DFT results

formula & space group & functional & mean on site force constant (Sr) [N/m] & mean on site force constant (Cu) [N/m] & mean on site force constant (O) [N/m] \\
\hline
Sr$_2$Cu$_2$O$_5$ & Pbam & r2SCAN & 115 & 271 & 136 \\